HSE06 gives a 2D form of ordered W0.5Mo0.5SeTe (space group Pm, #6) (1-layer-thick film) an ionization energy of 5.24 eV.
PBE predicts that the (001) surface of In (space group Fm-3m) (7.0 Å film) has a work function of 3.88 eV. Experimentally, In (tetragonal, I4/mmm) has a work function of 4.12 eV.
r2SCAN predicts that a neutral Ga-on-Se antisite in a sheet of GaSe (36-atom cell, Se-rich) has a formation energy of 4.66 eV.
LDA gives Sb on the Ge site (site 1 of 3) in ordered Ge0.375Si0.625 (space group Pmm2, #25) (on 1 of 12 sublattice sites) (remark: doubtful: it includes the strain energy of another functional's geometry) a substitution energy of 0.91 eV.
PW91 gives cobalt diphosphide(010) (space group P21/c, #14) (8.3-Å-thick slab) a work function of 5.22 eV.
PET-MAD-S 1.6 (machine-learned potential) predicts that WIrO4 (space group Cmmm, #65) has a bulk modulus of 258 GPa.
PBEsol gives zinc silicon nitride (space group P3m1, #156) a lattice constant a of 3.044 Å, a lattice constant c of 5.210 Å, a density of 4.826 g/cm³, a mean distance to the nearest neighbour of 1.781 Å and a shortest distance between two atoms of 1.654 Å.
PBE predicts that ordered Ga0.8Al0.2P (space group Imm2, #44) has a shear modulus (Hill average) of 50.29 GPa, a Young's modulus (Hill average) of 124.2 GPa, a Poisson's ratio (Hill average) of 0.235 and a Vickers hardness (empirical estimate) of 7.594 GPa.
rev-vdW-DF2 gives neutral antisite Mo on the Se sublattice (site 2 of 2) in ordered MoS0.5SeTe0.5 (space group P3m1, #156) (supercell of 24 atoms) a calculated gap between filled and empty levels of 0.000 eV.
AM05 gives ordered GeS0.4Te0.6 (space group Cm, #8) (remark: doubtful: it includes the strain energy of another functional's geometry) a formation energy of -0.11 eV per atom.
PBEsol gives Ni2InBi(100) (space group Pmn21, #31) (4.0-Å-thick slab) a work function of 4.08 eV.
PET-OMAD-S (machine-learned potential) gives ordered Mo0.5W0.5O2 (space group Pc, #7) a volume of 11.0 Å³ per atom.
LDA gives a neutral Sc vacancy defect in scandium mononitride (space group Fm-3m, #225) (supercell of 32 atoms) a density of states within about 0.4 eV of the Fermi level of 0.254 states/eV per atom.
HSE06 gives germanium diselenide(110) (space group I-42d, #122) (10.7-Å-thick slab) a calculated band gap of 2.34 eV. In experiments on bulk GeSe2 (amorphous), the optical gap is 2.18 eV (298 K, Tauc gap).
PBE predicts that a neutral Se-on-S antisite (site 1 of 5) in Cd7S5Se2 (space group R3m) (42-atom cell) has a calculated widest gap near the Fermi level of 0.582 eV and a calculated gap between filled and empty levels of 0.582 eV.
PBE predicts that W on the Nb site in TaNbO5 (space group Pm, #6) (on 1 of 4 sublattice sites) has a lattice constant a of 3.856 Å, a lattice constant b of 3.879 Å, a lattice constant c of 6.848 Å, a mean distance from the doped site to its 6 nearest neighbours of 1.960 Å and a change in volume per atom of -0.444 %.